Calculated properties

According to ωB97M-V//ωB97X-D3(BJ), dissociative electron attachment to gas-phase IrOCl₂ yielding O⁻ and IrCl₂ (remark: not checked against measurements; unsure, as CCSD(T) disagrees) has a thermochemical threshold energy at 0 K of 2.52 eV.
According to DD-RSH-CAM, a N dopant on a Ge site in zinc-blende GeSi (remark: this method missed its lab check) has a lowest stable charge of -1 e.
According to rev-vdW-DF2//r2SCAN+rVV10, HF adsorbed on chlorinated α-Al2O3(0001), with 5.1 terminal Cl and 5.1 bridging OH per nm² (associative (non-dissociative) adsorption at 0.73 nm⁻²) (remark: not checked against measurements) has an adsorption energy (negative if bound) of -0.44 eV.
According to hybrid DFT (HSE06), intralayer interstitial Ni in free-standing monolayer MoS₂ (2H phase) (remark: the same atoms are lower as another defect; not checked against measurements) has a binding energy of the free neutral atom to the sheet (positive if bound) of -3.59 eV.
At the ωB97M-V without VV10//ωB97X-D3(BJ) level, gaseous Ge(NH2) (name: amidogermanium) (remark: not checked against measurements) shows a mean static electronic polarizability of 7.37 Å³.
At the r2SCAN ΔSCF on r2SCAN+rVV10 geometries level, an O atom (in a molecule with no bond to the surface; bonded to C and Si; accepting an H bond from O) of intact adsorbed SiMe3(OEt) on α-cristobalite SiO2(101) with 4.9 single silanols per nm² (coverage 0.61 per nm²) (remark: not checked against measurements) shows a core-level O 1s binding-energy shift (relative to O bonded to C and Si in gaseous SiMe3(OEt)) of 0.42 eV, an initial-state part of the O 1s shift (relative to O bonded to C and Si in gaseous SiMe3(OEt)) of 1.17 eV and a final-state (screening) part of the O 1s shift (relative to O bonded to C and Si in gaseous SiMe3(OEt)) of -0.75 eV.
At the r2SCAN+rVV10//rev-vdW-DF2 level, the reaction H2O* + O* → 2 OH* on Si-terminated MnP-type RhSi(011) (axes b < a < c) (remark: the same calculation in rev-vdW-DF2 missed its lab check; the barrier may be too low, as DFT didn't follow the whole path; a lower minimum lies just before the saddle; the top lies below the separated reactants or products) shows an activation barrier from the separately adsorbed reactants of -0.09 eV.
According to harmonic transition-state theory on RPBE//rev-vdW-DF2, the conversion of the SiCl₂OC(CH₃)(CHC(CH₃)(O)) adsorbate to acetylacetonate and SiCl₂ adspecies at the Ru/Si-terminated (110) surface of the CsCl-type phase of RuSi (acac: acetylacetonate) has a log10 of the forward rate constant in s⁻¹ (200 °C) of 1.3, a log10 of the forward rate constant in s⁻¹ (300 °C) of 3.3, a log10 of the forward rate constant in s⁻¹ (400 °C) of 4.8 and a log10 of the backward rate constant in s⁻¹ (300 °C, per site at unit coverages) of 6.3.
According to RPBE, H GB diffusion in bcc Mo (along the Σ3(111)[11̄0] STGB) (remark: the same calculation in r2SCAN missed its lab check) has a migration barrier of the interstitial H (along [1-10]) of 0.55 eV and a migration barrier of the interstitial H (along [11-2]) of 0.55 eV.
At the transition-state theory on rev-vdW-DF2//r2SCAN+rVV10 level, tetrakis(dimethylamido)hafnium adsorbed on a full inhibitor layer of acetylacetone (enol) (bound by Hacac + OH* → C5H7O2* + H2O; 2.0 per nm²) on a-TiO₂ (4.1 OH/nm²) (supercell area 1.46 nm², p_gas = 10 Pa) (remark: not checked against measurements; one patch of a glass that a learned potential made; with estimated vibrations) shows a log10 of the equilibrium fractional coverage by the intact molecule, ignoring reactions (250 °C) of -12.4.
At the hybrid DFT (HSE06) level, a B dopant on an Al site adjacent to the Al vacancy in w-AlN (charge 0, spin 3/2, about C1 symmetry, nucleus: N with 3 Al at 1.85 Å, 3.42 Å from the atom with the most spin) shows a principal ¹⁴N hyperfine value (smallest in size) of 2.51 MHz, a principal ¹⁴N hyperfine value (middle in size) of 2.56 MHz, a principal ¹⁴N hyperfine value (largest in size) of 24.4 MHz and a core-polarization part of the isotropic ¹⁴N hyperfine coupling of -7.47 MHz.
At the r2SCAN+rVV10 level, a surface Hf atom (bonded to 6 O, and to I of the adsorbate; 1.5 Å below the adsorbate-free surface's top heavy atom) beside reacted HI (split into I (on Hf) and H (on O)) on hydroxylated monoclinic HfO₂ (1̄11) facet with 2.3 terminal OH and 2.3 μ-OH groups per nm² (adsorbate coverage of 0.76 per nm²) (remark: other products may be lower) shows a shortest bond length Hf-O of 2.07 Å, a longest bond length Hf-O of 2.25 Å and a bond length Hf-I (to the adsorbate) of 2.94 Å.
At the rev-vdW-DF2 level, one Bi adatom on H/Si(100)-(2×1) with H–Si–Si–H dimers (prior to any reaction with the substrate) (remark: the same calculation in r2SCAN+rVV10 missed its lab check; rests on an intact structure that is metastable against reacting with the surface) shows a binding energy against the free atom (positive if bound) of 0.30 eV.
At the B2GP-PLYP-D3(BJ)//ωB97X-D3(BJ) level, the gas-phase dissociative electron attachment e⁻ + RhCl2(NH2) → RhCl(NH2)⁻ + Cl (remark: not checked against measurements; a ground state's spin is unsure) shows a thermochemical threshold energy at 0 K of 0.60 eV.
At the hybrid DFT (HSE06) level, a Si vacancy close to the SiO₂/strained Si₀.₇₅Ge₀.₂₅(001) interface (in-plane lattice constant of Si) (8.9 Å deep in Si₀.₇₅Ge₀.₂₅ from interface 2, site coordinated by 1 Ge and 3 Si) (remark: one site in one model; one charge is only metastable; not converged with the cell's size; this method missed its lab check) shows a vertical level above valence band of Si0.75Ge0.25 (charge +1 to 0) of 0.17 eV, a relaxation energy after the vertical transition (charge +1 to 0) of 0.29 eV and a mass-weighted displacement ΔQ between the charge states (+1/0) of 8.7 amu^½ Å.
At the DFT (r2SCAN) level, L10 TiAl(111) with one adsorbed N atom per cell (111 Å² surface supercell) shows a mean Al-N bond length between added atoms and the substrate of 1.93 Å and a mean Ti-N bond length between added atoms and the substrate of 1.85 Å.